Computed values

r2SCAN+rVV10 gives the reaction SiCl4(g) → SiCl3* + Cl* (dissociative adsorption; SiCl3 goes to the Ge atom and Cl to the Si atom) at the two atoms of one dimer (bare Si and bare Ge) on otherwise H-covered Si(001)-2×1 (2.36 nm² cell) (remark: this method missed its lab check on barriers) an activation barrier from the adsorbed state of 0.36 eV, a ΔE‡ measured from the infinitely separated reactants of -0.03 eV, an activation energy of the reverse reaction of 2.33 eV and an energetic span of the reaction path (largest rise from any state to a later one) of 0.36 eV.
ωB97M-V//ωB97X-D3(BJ) predicts that the TiF₄·(CH₃)₂NNH₂ adduct preceding gas-phase protolysis to Ti(CH₃N(CH₃)NH)F₃ and HF (multiplicity = 1) (remark: not checked against measurements) has a relative enthalpy ΔH at 298 K (isolated reactants taken as zero) of -87.6 kJ/mol.
rev-vdW-DF2 gives the reaction Ni(Cp)* → Ni(cyclo[CCHCHCHCH])* + H* on Si-terminated NiSi2(111) (remark: this method missed its lab check) a barrier height from the adsorbed reactant to the transition state of 1.84 eV.
PBE0-D3(BJ)//ωB97X-D3(BJ) predicts that TeCl⁻ formation through loss of neutral NH₂ in DEA to gaseous TeCl(NH₂) (remark: not checked against measurements) has a 0 K thermochemical threshold energy of 0.06 eV.
transition-state theory on PBE0-D3(BJ) gives the gas-phase reaction MoMe6 + NH3 → MoMe5(NH2) + CH4 (remark: not checked against measurements; the barrier from the reactants' complex may be much higher) a log10 of the effective first-order rate constant in s⁻¹ for 100 Pa of coreactant at 200 °C of -6.9, a log10 of the effective first-order rate constant in s⁻¹ for 100 Pa of coreactant at 300 °C of -5.3 and a log10 of the effective first-order rate constant in s⁻¹ for 100 Pa of coreactant at 400 °C of -4.2.
detailed balance with unit sticking on r2SCAN+rVV10//rev-vdW-DF2 predicts that CH₄ on Ni(111) (remark: the same calculation in rev-vdW-DF2 missed its lab check on binding energies) has a common logarithm of the desorption rate coefficient k_des in s⁻¹ at 200 °C of 11.1, a common logarithm of the desorption rate coefficient k_des in s⁻¹ at 300 °C of 11.2 and a common logarithm of the desorption rate coefficient k_des in s⁻¹ at 400 °C of 11.3.
transition-state theory on ωB97M-V//r2SCAN+rVV10 predicts that bis(cyclopentadienyl)dihydridomolybdenum adsorbed on methylated amorphous SiO₂ with 2.8 Si-CH₃/nm² and 1.4 OH/nm² (model of SiOCH) (1.45 nm² supercell) (remark: not checked against measurements; one patch of a glass that a learned potential made; the slab may have a lower form) has a kB T² d ln k_des/dT for molecular desorption at 250 °C of 0.83 eV, a log10 of the rate coefficient for molecular desorption in s⁻¹ at 150 °C of 7.3, a log10 of the rate coefficient for molecular desorption in s⁻¹ at 250 °C of 9.2, a log10 of the rate coefficient for molecular desorption in s⁻¹ at 350 °C of 10.5 and a log10 of the rate coefficient for molecular desorption in s⁻¹ at 450 °C of 11.4.
r2SCAN+rVV10 gives a P atom (bonded to 3 Cl, and to Cu of the surface) of intact adsorbed PCl3 on bare Cu(111) (coverage 1.14 per nm²) (remark: at best metastable, as a reacted form is lower) an interatomic distance between bonded P and Cl atoms of 2.06 Å, a r(P_ads–Cu_surf) of 2.18 Å and a height h above the top non-H atom of the adsorbate-free slab of 2.2 Å.
B2GP-PLYP-D3(BJ)//ωB97X-D3(BJ) predicts that IrI(CO)⁻ formation through loss of neutral CO in DEA to gaseous IrI(CO)₂ (remark: not checked against measurements) has a 0 K thermochemical threshold energy of -0.71 eV.
transition-state theory on PBEsol with r2SCAN+rVV10's prefactor predicts that a single C adatom on bare GaN(10-10) (remark: the same calculation in r2SCAN+rVV10 missed its lab check on barriers; the adatom is metastable, as it's lower once it enters or rearranges the surface; the prefactor is assumed, and may be tenfold off) has a single-path hopping rate in the most favourable direction at 25 °C of 1e-27 s⁻¹, a single-path hopping rate in the most favourable direction at 100 °C of 9.9e-20 s⁻¹, a single-path hopping rate in the most favourable direction at 250 °C of 1.3e-10 s⁻¹ and a single-path hopping rate in the most favourable direction at 400 °C of 1.5e-05 s⁻¹.
LAK on r2SCAN geometries predicts that an In atom (bonded to 6 O; 3.53 Å from the defect) at an O vacancy (charge 0; the missing O was bonded to 1 In and 2 Ga; nearest metals Ga at 1.4 Å, In at 1.9 Å, Ga at 2.0 Å, In at 3.5 Å and In at 3.6 Å) in amorphous mixed oxide of indium, gallium and zinc in the atomic proportions 4:1:1 (remark: such values missed their lab check, which had only other elements; a learned potential made the glass) has a ¹¹⁵In quadrupolar coupling constant C_Q of -91 MHz.
r2SCAN+rVV10 gives EtOH adsorbed on Ge(100)-(2×1), with one OH and one H on each dimer, and every OH on the same side of the row (coverage 0.78 per nm², intact) a shortest O-H···O hydrogen bond length, from surface H to acceptor O of 1.71 Å and a largest change in O–H bond distance upon adsorption of 0.017 Å.
DFT (PBEsol) predicts that the asymmetric 54.0° grain boundary (-2 -11 8)/(-4 -1 2) (Σ63) in CsCl-type NiAl (remark: not checked against measurements; may depend on the cell's size) has a grain boundary energy of 1.1 J/m^2.
BEEF-vdW on rev-vdW-DF2 geometries gives an ordered monolayer of the sulfonic acid C12H26O3S (R-SO3H → RSO3* + H*, R = dodecyl, H* on a surface anion) on pristine α-Al₂O₃(0001) (grafting density 5.11 molecules/nm², 1 per simulation cell) (remark: not checked against measurements) a reaction energy per molecule relative to the uncoated surface and gas-phase molecules (negative = favorable) of -2.49 eV.
ωB97X-D3(BJ) gives gaseous Si(nPr)Cl2 (name: dichloro(propyl)silicon) an E_ZPE of 2.680 eV.
r2SCAN meta-GGA predicts that Sc-doped Pbcn HfO₂ (12.5 cat.% Sc) with compensating O vacancies on 3.12% of O sites (relaxed lattice parameters and positions (zero stress), one Hf₂₈Sc₄O₆₂ SQS, no configurational averaging) (remark: not checked against measurements) has a short lattice constant of the pseudocubic cell of 4.921 Å, an intermediate edge length of the pseudocubic cell of 5.226 Å and a longest pseudocubic lattice constant of 5.697 Å.
HSEsol predicts that F on O's site next to Li on Zn's site in InGaZnO4 [P2/m] (with its cations ordered, in its lowest form at each charge) (remark: the supercell may bias an open shell's anisotropy; not checked against measurements) has a dΔE_f/dε for (001) in-plane biaxial strain (positive in tension), q = +1, εF = 0 at the VBM of -19 meV/% and a linear coefficient of E_f(ε) for uniaxial stress in the [100] direction, ε > 0 in tension, charge state +1, εF at the VBM of -12 meV/%.
rev-vdW-DF2 predicts that Al(iPr-amd)(C₂H₅)₂/CoAl(110) (Al/Co termination) (iPr-amd: N,N'-diisopropylacetamidinate) (remark: some starts fell apart, so it may be short-lived) has an internal Al-N bond length of the adsorbate of 2.21 Å and a maximum C–N bond distance in the adsorbate of 1.51 Å.
transition-state theory on optB88-vdW//r2SCAN+rVV10 predicts that HfCl4 adsorbed on a full inhibitor layer of pivalic acid (bound by tBuCOOH → C5H9O2* + ½ H2; 3.8 per nm²) on clean (0001) facet of Ru (1.57 nm² supercell) (remark: not checked against measurements; with estimated vibrations) has a kB T² d ln k_des/dT for molecular desorption at 250 °C of 0.57 eV, a log10 of the rate coefficient for molecular desorption in s⁻¹ at 150 °C of 9.7, a log10 of the rate coefficient for molecular desorption in s⁻¹ at 250 °C of 11.0 and a log10 of the rate coefficient for molecular desorption in s⁻¹ at 350 °C of 11.9.
ωB97M-V/SMD//B3LYP-D4 gives cleavage of the Si–O bond in Si(CH₃)₂(OH)-OSi(OH)₃, a molecular model of low-k organosilicate glass, by the F⁻ ion in water (explicit solvation by 3 extra waters, 1 molar etchant, direct channel, not via an adduct) (remark: this method missed its lab check; a lower path may exist) a Gibbs free energy barrier at 25 °C (largest rise from the reactants or any preceding minimum) of 99.4 kJ/mol, a lg(k/s⁻¹) per bond from Eyring theory at 25 °C and c(etchant) = 1 mol/L of -4.6 and a log k2 (Eyring, per bond, k2 in M⁻¹ s⁻¹, 25 °C, infinite dilution) of -4.6.
DD-PBE0 on HSE06 geometries gives a vanadium interstitial in diamond cubic Si [Fd3̄m] (charge +2, spin 3/2, about Td symmetry, nucleus: Si with 4 Si at 2.34 to 2.35 Å, 4.82 Å from the atom with the most spin, mean of 4 alike) (remark: the isotropic part lacks core polarization) an isotropic HFCC of ²⁹Si of -7.11 MHz and a b(²⁹Si) (A∥ = a + 2b) of -0.97 MHz.
r2SCAN+rVV10 gives the P21/c polymorph of ZrO₂ with an overall cation-site La occupancy of 6.25%, a compensating O-site vacancy fraction of 1.56% and the dopants ordered to fill contiguous cation planes one at a time, perpendicular to the polar polymorph's c axis (variable-cell relaxation to zero stress, Zr₃₀La₂O₆₃ supercell) a mean Z* of La of 4.35 e, a mean Z* of Zr of 5.28 e and a mean Z* of O of -2.65 e.
transition-state theory on rev-vdW-DF2//r2SCAN+rVV10 predicts that the reaction [C2H5O]* + Mo(PhEt)2 → [C2H5O]Mo(PhEt)* + PhEt (Mo(PhEt)2 = bis(ethylbenzene)molybdenum) at a full inhibitor layer of ethanol (bound by EtOH → C2H5O* + ½ H2; 6.7 per nm²) on clean TiN(100) (cell footprint 1.78 nm², gas pressure set to 10 Pa) (remark: not checked against measurements; a by-product's leaving isn't counted; a spectator ligand has slipped on or left its metal; from a constrained structure, not a true saddle; its electronic state is in doubt; other bonds change too; with estimated vibrations) has a log10 of the net rate per site in s⁻¹ at 150 °C, for this reaction in the absence of competing ones of -38.0, a log10 of the net rate per site in s⁻¹ at 250 °C, for this reaction in the absence of competing ones of -31.1 and a log10 of the net rate per site in s⁻¹ at 350 °C, for this reaction in the absence of competing ones of -26.3.
PBE0-D3(BJ)//ωB97X-D3(BJ) predicts that the gas-phase dissociative ionization e⁻ + Zr(NH2)2(NMe2)2 → Zr(NH2)2(NMe2)⁺ + NMe2 + 2 e⁻ (remark: not checked against measurements) has a 0 K thermochemical threshold energy of 9.06 eV.
r2SCAN+rVV10//rev-vdW-DF2 predicts that the conversion of adsorbed RuF₅ and adsorbed AlCl₂ into adsorbed RuF₄ and adsorbed AlCl₂F on Al-terminated RuAl(100) (remark: the same calculation in rev-vdW-DF2 missed its lab check) has an Ea relative to separately adsorbed reactants of 0.73 eV.
r2SCAN-D4//ωB97X-D3(BJ) predicts that the gas-phase protolysis IrF6 + (CH3)3CNH2 → Ir((CH3)3CNH)F5 + HF (remark: the same calculation in ωB97M-V missed its lab check on activation energies; strong spin-orbit coupling is left out) has an enthalpy of the doublet transition state relative to the separated reactants at 298 K of 49.0 kJ/mol.
HSE06 hybrid DFT predicts that substitutional CH₃ on the S site in a freestanding 2H-WS₂ monolayer (remark: the same atoms are lower as another defect; such values missed their lab check) has a trap level Et − Ev (0/+1) of 1.26 eV, a trap depth Ec − Et (0/+1) of 1.10 eV, a vacuum-referenced (+1/0) charge transition level of -4.85 eV, a trap level Et − Ev (-1/0) of 2.15 eV, a trap depth Ec − Et (-1/0) of 0.21 eV and a vacuum-referenced (0/-1) charge transition level of -3.96 eV.
r2SCAN+rVV10 predicts that Pca2₁ Hf₀.₅Zr₀.₅O₂ with 6.25% Ce on the cation sites ((111) film, εxx = εyy = -2%, single SQS cell (Hf₁₅Zr₁₅Ce₂O₆₄)) has a volume per cation site of 33.25 Å^3, an avg. polar displacement of anions vs. ideal fluorite lattice sites of 0.288 Å and an in-plane film stress, averaged over the two in-plane directions (tensile > 0) of -8.1 GPa.
r2SCAN-D4//ωB97X-D3(BJ) gives the gas-phase ion-pair formation e⁻ + IrCp(CO) → Ir(CO)⁺ + Cp⁻ + e⁻ (remark: not checked against measurements; a ground state's spin is unsure) a 0 K thermochemical threshold energy of 10.26 eV.
r2SCAN+rVV10 gives one triplet O2 molecule in a-SiC:H (42 at.% H, Si₄₀C₄₄H₆₀) (at the bottleneck of one simulation cell, centered 1.66 Å from the nearest atom of the unperturbed glass, shortest guest–host contact O···H 1.99 Å) (remark: not checked against measurements; the glass is a bond-switching model; the search can miss sites where the gas takes an electron or reacts) a permeation barrier (highest point on the lowest-barrier path through the glass, relative to the free gas) of 0.80 eV, an energy barrier for diffusion along the easiest path through the glass (highest point minus lowest-energy site) of 0.94 eV and a zero-point contribution to the permeation barrier of 0.04 eV.
ωB97M-V/SMD//B3LYP-D4 with 12 explicit outer waters predicts that [TaF₃(OH)₂(H₂O)] = [TaOF₃(OH)(H₂O)]⁻ + H⁺ in aqueous solution (remark: this method missed its lab check; the method's mean absolute error on like measurements is 1.6 log units) has a −log Ka at 25 °C of 0.3 and a standard Gibbs free energy change for the reaction at 25 °C of 1.6 kJ/mol.
r2SCAN+rVV10 predicts that gadolinium-doped Hf₀.₅Zr₀.₅O₂ in the polar Pca2_1 phase, Gd on 12.5% of cation sites with compensating V_O on 3.12% of O sites ((111) film, εxx = εyy = -2%, single SQS cell (Hf₁₄Zr₁₄Gd₄O₆₂)) has an average AIM (Bader) charge of Gd of 2.20 e, an average AIM (Bader) charge of Hf of 2.72 e, an average AIM (Bader) charge of Zr of 2.68 e and an average AIM (Bader) charge of O of -1.36 e.